{"formula": "AgTi", "sg": "No. 129", "case": "(100)-oriented surface, thickness t = 7.1 Å", "xc": "LDA", "work function φ [eV]": 3.96}
{"formula": "Zr3S4Se2", "case": "V_Zr[0] (site 2 of 2) in a sheet, supercell size: 27 atoms", "xc": "MS2", "work function φ [eV]": 6.59}
{"formula": "MoTaW2Se8", "case": "freestanding sheet", "xc": "PBE", "work function φ [eV]": 5.32}
{"formula": "rock-salt LaSe", "sg": "Fm-3m", "case": "(110) surface, 17.0 Å film", "xc": "PBEsol", "work function φ [eV]": 2.51}
{"formula": "NiH", "sg": "Fm-3m", "case": "(110) surface, 3.9 Å film", "xc": "LDA", "work function φ [eV]": 4.27}
{"formula": "Sn2Cr", "sg": "No. 181", "case": "(0001)-oriented surface, thickness t = 9.9 Å", "xc": "LDA", "work function φ [eV]": 4.37}
{"formula": "Ge3Si2C", "sg": "No. 8", "case": "(010)-oriented surface, thickness t = 5.4 Å", "xc": "PBE", "work function φ [eV]": 5.00}
{"formula": "SnGeSSe3", "case": "Al substituting for Ge in a sheet, 25% Al", "xc": "WC", "remark": "doubtful", "work function φ [eV]": 6.02}
{"formula": "NbTaC", "sg": "No. 156", "case": "(11-20)-oriented surface, thickness t = 6.2 Å", "xc": "PBEsol", "work function φ [eV]": 3.55}
{"formula": "PbGe", "sg": "No. 216", "case": "(110)-oriented surface, thickness t = 11.4 Å", "xc": "PBEsol", "work function φ [eV]": 4.26}
{"formula": "BiPd2SrP", "sg": "No. 107", "case": "(110)-oriented surface, thickness t = 8.9 Å", "xc": "LDA", "remark": "doubtful: the cells may differ in a second way, such as a distortion that only some of them made, so their differences needn't come from the stated change", "work function φ [eV]": 3.89}
{"formula": "Ge3Si3C2", "sg": "P3m1", "case": "(11-20) surface, 8.4 Å film", "xc": "PBEsol", "work function φ [eV]": 4.47}